Simulation summary

Task: estimate the PBEsol result for CsCl$_3$ [R-3m, no. 166].
Answer: reciprocal of the direction-averaged inverse hole effective mass 1.980 m0, C$_{11}$ 10.77 GPa, C$_{12}$ 9.40 GPa, C$_{13}$ 7.21 GPa and C$_{33}$ 10.24 GPa